{"formula": "TaNbP2", "sg": "Pmm2", "case": "-2% biaxial strain in the (001) plane", "xc": "PBE", "computed band gap [eV]": 0.0}
{"formula": "InSc4N5", "sg": "Immm", "case": "(010) biaxial strain, ε = -0.8%", "xc": "PBEsol", "computed band gap [eV]": 0.5}